Calculated properties

Calculations on the reaction MoO2Cl2 → MoO2Cl* + Cl* at a full inhibitor layer of acetylacetone (enol) (bound by Hacac → C5H7O2* + ½ H2; 2.7 per nm²), less one molecule per cell, on bare Cu(111) surface (in-plane cell area 1.48 nm²) with r²SCAN+rVV10 (remark: not checked against measurements; the inhibitors move aside, over an unknown barrier) yield a reaction energy with the products still adsorbed, referenced to the separated reactants of -2.33 eV. With RPBE//rev-vdW-DF2, we obtain for the dissociation of adsorbed CCHCHCHC into adsorbed CCHCHCC and H on the Al/Co-terminated CoAl(110) surface (remark: not checked against measurements) an energy of reaction with all species adsorbed separately of 0.56 eV.